Computed values

The reaction ZrCp(NMe2)3 → Zr(C5H5)(NMe2)2* + NMe2* (dissociative adsorption) on bare monoclinic HfO₂(1̄11) (slab model with a 1.31 nm² lateral cell) was studied in RPBE//r2SCAN+rVV10 (remark: r2SCAN+rVV10 missed its lab check on barriers), where its transition-state energy (relative to the separated reactants) equals 1.22 eV and its reverse barrier equals 0.71 eV. The reaction Ge-Se + HF → Ge-F + H-Se of one molecule with one Ge-Se bond in glassy GeSe₂ (attack on Ge bonded to 4 Se, cleaving one typical 2.38 Å bond to Se that bridges 2 Ge at 80°) was studied in PBE0-D3(BJ) on r2SCAN+rVV10 geometries (remark: barely checked against measurements; a learned potential made the glass; probably about 0.2 eV too low, to judge by coupled cluster on molecules), where its transition-state energy (relative to the free gas and the empty glass) equals 1.10 eV and its activation barrier (from the molecule's lowest state beside the bond) equals 1.39 eV. The reaction Si-Si + HBr → Si-Br + H-Si of one molecule with one Si-Si bond in hydrogenated amorphous silicon, with 10% H (modelled as H12Si108) (at one 2.43 Å bond picked for a low transition state, with the attacked Si bonded to 4 Si, and the leaving Si to 4 Si at angles of 94°, 104° and 126° to the bond) was studied in rev-vdW-DF2 on r2SCAN+rVV10 geometries (remark: barely checked against measurements; a learned potential made the glass; some cells of the glass have a lower form; probably about 0.2 eV too low, to judge by coupled cluster on molecules), where its transition-state energy (relative to the free gas and the empty glass) equals -0.20 eV. The reaction Si-O + HF → Si-F + H-O of one molecule with one Si-O bond in glassy Na₂Si₂O₅ (attack on Si bonded to 4 O, cleaving one typical 1.67 Å bond to O that bridges 2 Si at 128°) was studied in rev-vdW-DF2 on r2SCAN+rVV10 geometries (remark: barely checked against measurements; a learned potential made the glass; other bonds change too; probably about 0.2 eV too low, to judge by coupled cluster on molecules; the search is unsure in glasses with a metal; the highest of 2 saddles), where its transition-state energy (relative to the free gas and the empty glass) equals 0.71 eV. The etch step (*O)SiF3 + HCl(g) + NH3(g) → *OH + NH3(g) + SiClF3(g) (HCl breaking the last Si-O back bond, with NH3 as the proton's relay; once the site has reacted with 1 HF) on OH-terminated α-quartz SiO₂(0001) (geminal silanols, 9.7 OH/nm²) (simulation box with 1.44 nm² in-plane area) was studied in rev-vdW-DF2//r2SCAN+rVV10 (remark: r2SCAN+rVV10 missed its lab check on barriers; a barrierless path may exist; a higher saddle may lie on the way; the saddle covers only a later part of the step), where its transition-state energy (relative to the separated reactants) equals 0.24 eV. Within r2SCAN+rVV10, the reaction Si-O + H2 → Si-H + H-O of one molecule with one Si-O bond in amorphous SiOₓ with x = 1.5 (modelled as Si44O66) (at one 1.66 Å bond picked for a low transition state, with the attacked Si bonded to 3 O and 1 Si, and the leaving O to 2 Si at an angle of 121° to the bond) (remark: barely checked against measurements; the glass is a bond-switching model; probably about 0.2 eV too low, to judge by coupled cluster on molecules) is found to have a transition-state energy (relative to the free gas and the empty glass) of 1.97 eV and an activation barrier (from the molecule's lowest state beside the bond) of 2.04 eV. The reaction As-As + H2 → As-H + H-As of one molecule with one As-As bond in glassy As₂Se₃ (mean of representative bonds, n = 2) was studied in PBE0-D3(BJ) on r2SCAN+rVV10 geometries (remark: barely checked against measurements; a learned potential made the glass; probably about 0.2 eV too low, to judge by coupled cluster on molecules; many such bonds gave no path), where its transition-state energy (relative to the free gas and the empty glass) equals 1.90 eV and its activation barrier (from the molecule's lowest state beside the bond) equals 1.85 eV. The reaction Hf-O + CH3OH → Hf-OCH3 + H-O of one molecule with one Hf-O bond in glassy HfSiO₄ (one site selected for low TS energy, d(Hf–O) = 1.98 Å, ∠Hf–O–Si = 142°, attacked Hf with 6 O neighbors, leaving O with 1 Si and 1 Hf) was studied in PBE0-D3(BJ) on r2SCAN+rVV10 geometries (remark: barely checked against measurements; a learned potential made the glass; other bonds change too; probably about 0.2 eV too low, to judge by coupled cluster on molecules; the search is unsure in glasses with a metal; the attacked bond doesn't fully break; a higher saddle may lie on the way), where its transition-state energy (relative to the free gas and the empty glass) equals -0.43 eV and its activation barrier (from the molecule's lowest state beside the bond) equals 0.39 eV. The reaction Zn-O + H2O → Zn-OH + H-O of one molecule with one Zn-O bond in amorphous ZnSnO3 (lowest found in a search over such bonds) was studied in rev-vdW-DF2 on r2SCAN+rVV10 geometries (remark: barely checked against measurements; a learned potential made the glass; probably about 0.2 eV too low, to judge by coupled cluster on molecules; the search is unsure in glasses with a metal; includes a lasting rearrangement of the glass), where its transition-state energy (relative to the free gas and the empty glass) equals 0.35 eV. The reaction Si-C + CH3OH → Si-OCH3 + H-C of one molecule with one Si-C bond in amorphous SiBCN with 8 at.% H (Si₂₈B₂₄N₅₄C₈H₁₀ model) (mean of representative bonds, n = 3) was studied in PBE0-D3(BJ) on r2SCAN+rVV10 geometries (remark: barely checked against measurements; the glass is a bond-switching model; this glass's gap and easiest reactions may be those of defects; probably about 0.2 eV too low, to judge by coupled cluster on molecules; many such bonds gave no path; at some sites the attacked bond doesn't fully break), where its transition-state energy (relative to the free gas and the empty glass) equals 3.66 eV. Within r2SCAN on r2SCAN+rVV10 geometries, the reaction Si-N + HCl → Si-Cl + H-N of one molecule with one Si-N bond in silicon-rich a-SiN:H ([H] = 13 at.%, cell composition Si₅₂N₅₆H₁₆) (at one 1.73 Å bond picked as typical, with the attacked Si bonded to 1 H, 2 N and 1 Si, and the leaving N to 3 Si at angles of 108° and 127° to the bond) (remark: barely checked against measurements; the glass is a bond-switching model; probably about 0.2 eV too low, to judge by coupled cluster on molecules; the highest of 2 saddles; the attacked bond doesn't fully break; a higher saddle may lie on the way) is found to have a transition-state energy (relative to the free gas and the empty glass) of 1.63 eV and an activation barrier (from the molecule's lowest state beside the bond) of 1.75 eV. Within rev-vdW-DF2 on r2SCAN+rVV10 geometries, the reaction In-O + NH3 → In-NH2 + H-O of one molecule with one In-O bond in glassy InGaZnO₄ (one representative bond (d = 2.13 Å), attacked In with 5 O neighbours, leaving O with 1 Ga, 2 Zn and 1 In neighbours at 110°, 114°, 116° to the bond) (remark: barely checked against measurements; a learned potential made the glass; other bonds change too; probably about 0.2 eV too low, to judge by coupled cluster on molecules; the search is unsure in glasses with a metal) is found to have a transition-state energy (relative to the free gas and the empty glass) of 2.10 eV.